Within r²SCAN on HSE06 geometries, N on C's site next to S on C's site in 4H-SiC in P63mc (4H polytype, charge 0, spin 1/2, on the hexagonal site of C and the quasi-cubic site of C, about Cs symmetry, nucleus: S with 4 Si at 2.15 to 2.46 Å, part of the defect, 2.33 Å from the atom with the most spin) (remark: probably depends on the cell's size) is found to have a C_Q(³³S) of 7.40 MHz and a site spin magnetisation (Voronoi-cell integration) of 0.020 electrons. The (S_O–Si_Hf) defect complex in monoclinic HfO2 (charge -1, spin 1/2, on the O site with 4 Hf at a mean 2.20 Å, about C1 symmetry, nucleus: S with 1 Si at 2.26 Å and 3 Hf at 2.46 to 2.50 Å, part of the defect, 2.26 Å from the atom with the most spin) was studied in PBEsol on HSE06 geometries (remark: this charge is never the stable one), where its C_Q(³³S) equals -13.7 MHz and its site spin magnetisation (Voronoi-cell integration) equals 0.129 electrons.